DFT (r2SCAN) predicts that SrBeNpN3 (P21/m) has an electron mass 9° off the [101] direction of 1.2 m_e, a conduction-band effective mass along b of 1.9 m_e and an electron mass 11° off the [101̄] direction of 4.2 m_e. DFT (r2SCAN) gives Sr₂Pd₃Al₉ (C2/c) a ρ × λ (worst axis) of 68.3 ×10⁻¹⁶ Ω m². DFT (r2SCAN) predicts that Au7Zn2Ga2 (C2/m) has a mean net atomic charge of Au from Bader analysis of -0.33 e, a mean net atomic charge of Zn from Bader analysis of 0.63 e and a mean net atomic charge of Ga from Bader analysis of 0.51 e. DFT (r2SCAN) gives RaLa₂F₈ (C2/m) a theoretical direct band gap with SOC of 7.30 eV. r²SCAN+rVV10 gives Rb₃LaSc₂Te₆ (C2/m) a shortest Sc–Te distance of 2.98 Å, a shortest La–Te distance of 3.19 Å and a shortest Rb–Te distance of 3.51 Å. DFT (r2SCAN) predicts that HoCu₄Ag (F4̄3m) has a G of 43.7 GPa, a Young's modulus E of 117 GPa, a Poisson's ratio of 0.34, a crystal density of 9.97 g cm⁻³, a modulus of hydrostatic compression of 123 GPa and a Ranganathan–Ostoja-Starzewski anisotropy index of 0.00. DFT (r2SCAN) gives BaAu6Sb2 (P4/mmm) a ⟨V_Bader⟩(Ba) of 28.6 Å^3, a ⟨V_Bader⟩(Au) of 21.1 Å^3 and a ⟨V_Bader⟩(Sb) of 27.6 Å^3. DFT (r2SCAN) predicts that BaCaZnO₃ (Cmcm) has a heat of formation of -2.50 eV/atom. DFT (r2SCAN) predicts that Cu₆Au₅Ga (Cmmm) has a shortest Cu–Au distance of 2.64 Å and a shortest Cu–Ga distance of 2.65 Å. r²SCAN+rVV10 predicts that C₆H₈F₅NS (P1̄) has a mh* (6° from c) of 27 m_e and an effective hole mass along a direction 14° from the a axis of 46 m_e. DFT (r2SCAN) gives V12CuGe3 (Pmmm) a V 3d electron count per atom (filled states) of 4.0, an EF-referenced center of mass of the occupied V 3d partial DOS of -1.58 eV, a Cu 3d electron count per atom (filled states) of 9.6, an EF-referenced center of mass of the occupied Cu 3d partial DOS of -3.78 eV, a Ge 4s electron count per atom (filled states) of 1.3 and an EF-referenced center of mass of the occupied Ge 4s partial DOS of -9.72 eV. r²SCAN+U predicts that KLi₂CeCl₆ (R3) has a conduction-band density-of-states effective mass of 41 m_e, a conduction-band effective DOS at room temperature of 6.6e+21 per cm³, a gap to the next-higher conduction band in the same spin channel of 0.00 eV, a ΔE from CBM to opposite-spin CBM of 0.84 eV, a valence band DOS mass of 27 m_e and a valence band effective density of states Nv at room temperature of 3.5e+21 per cm³.